Simulation summary

r2SCAN run on CuPt-ordered Ga2PAs in R3m finished: a = 3.930 Å, lattice parameter c = 19.26 Å
rev-vdW-DF2 run on SnSi2Ge3 in P3m1, (11-20) surface, H-passivated thin film, t = 8.1 Å finished: IP = 4.67 eV
PBE0@PBE run on ZrOS in P2_13, substitutional Se impurity at the S site, sublattice concentration 1/8 finished: calculated largest eigenvalue gap in the neighborhood of the Fermi level = 4.340 eV, calculated E_LUMO − E_HOMO = 4.340 eV
PBE run on MgCdZn2O4 in P3m1, substitutional N impurity at the O site (next to 4 Zn), sublattice concentration 1/16 finished: energy of substitution = 4.50 eV
PBEsol run on SnS2 in I-42d, (110) surface, d_slab = 12.2 Å finished: surface energy = 0.59 J m⁻²
PBEsol run on PtNi7 in C2/m finished: a = 8.672 Å, cell parameter along the b axis = 5.008 Å, lattice parameter c = 4.327 Å, lattice angle β of the conventional cell = 109.6 deg
HSEsol run on theta-Al2O3, (100) surface, d_slab = 11.5 Å finished: calculated bandgap energy = 6.14 eV [experiment: bulk Al2O3 (θ, C2/m): band gap 7.4 eV]
PBEsol run on Al3S4 in I4_1/amd finished: a = 7.070 Å, lattice parameter c = 9.992 Å
HSE06@PBE run on Ge2STe in R3m finished: calculated bandgap energy = 0.56 eV
PBEsol run on Ti2CrN3 in Immm, (001) surface, d_slab = 13.2 Å finished: magnetic moment per atom = 0.35 μ_B/atom
r2SCAN run on ThCr2B6 in Immm finished: formation energy per atom = -0.56 eV atom⁻¹
AM05 run on Sc2InY3Al6N12 in P31m (remark: doubtful: it includes the strain energy of another functional's geometry) finished: alloy formation enthalpy from the P3m1 parent compounds InYAl2N4 and ScYAl2N4 = 3.833 meV atom⁻¹
PBE run on MgHgS2 in R3m finished: lowest ω_opt(Γ) (< 0 if imaginary) = 46.14 cm⁻¹
PET-MAD-S 1.6 (machine-learned potential) run on TaWN2 in P-6m2, (11-20) surface, d_slab = 4.3 Å finished: surface energy = 2.55 J m⁻²
PBEsol run on Sn2Ge3SeTe4 in Cm, (010) surface, d_slab = 8.5 Å (remark: doubtful: the k-mesh, or the interpolation on it, may be too coarse) finished: IP = 4.55 eV
PBEsol run on Pb5Se4Te in C2/m, (110) surface, d_slab = 8.2 Å finished: mean nearest-neighbour distance = 2.843 Å, height difference between the highest and lowest nuclei in the film = 7.160 Å, separation of the closest pair of atoms = 2.741 Å
PBE run on NiFe in P4/nmm, (100) surface, d_slab = 5.0 Å finished: average DOS within approximately ±0.2 eV of the Fermi level = 1.391 states/eV per atom, spin polarisation near the Fermi level = -71.66 %, maximum site-projected spin moment = 2.848 μB
PBE run on Cd2SnO4 in Pbam, Cu substituting for Cd, 1 in 8 finished: net spin magnetic moment per cell = 0.942 μB, maximum site-projected spin moment = 0.540 μB
r2SCAN run on B2 TiRu, (110) surface, d_slab = 4.4 Å finished: average DOS within approximately ±0.2 eV of the Fermi level = 0.730 states/eV per atom
PBEsol run on Ga3Te2Se, sheet (remark: doubtful) finished: IP = 5.08 eV
PBEsol run on In2GaAlO6 in P-6m2, neutral In-on-Ga antisite defect, supercell of 40 atoms finished: mean radial displacement of the defect's first coordination shell (positive outward) = 0.122 Å, maximum displacement of a host atom from its unrelaxed position = 0.126 Å
SevenNet-l3i5+D3(BJ) (machine-learned potential) run on ZnSnO3 in C2/m finished: formation energy per atom = -1.60 eV atom⁻¹
PBEsol run on Sc3AlN4 in P21/m, (010) surface, 6.2 Å film finished: IP = 3.68 eV
PBEsol run on In2SnSiO7 in Cm finished: calculated bandgap energy = 1.99 eV
CHGNet 0.3.0 (machine-learned potential) run on B20 CoSi in P213 finished: volume per atom = 10.9 Å³/atom
r2SCAN run on Ga3Al3N5P in P3m1, neutral P-on-N antisite defect (site 1 of 5), 36-atom simulation cell, with respect to the elemental phases finished: formation energy E_f = 2.83 eV
PBE run on Na7LiO4 in P-43m (remark: doubtful) finished: hole conductivity effective mass (directional harmonic mean) = 1.402 mₑ
PBEsol run on TaInS2 in P3m1, substitutional O impurity at the S site, sublattice concentration 1/18 finished: average DOS within approximately ±0.4 eV of the Fermi level = 0.354 states/eV per atom
LDA run on LaY2LuO6 in P3m1, Sn substituting for Lu, 1 in 4 (remark: doubtful: it includes the strain energy of another functional's geometry) finished: energy of substitution = 6.65 eV
PBEsol run on PbSn4 in I-4m2 finished: bulk elastic modulus = 38 GPa
PBE run on InAs, (10-10) film, around 8 angstroms thick, outermost arsenic swapped out for nitrogen finished: EA = 4.58 eV
LDA run on SnGeO4 in Pmn2_1, neutral Ge monovacancy, supercell of 24 atoms finished: net spin magnetic moment per cell = 3.939 μB, maximum site-projected spin moment = 0.605 μB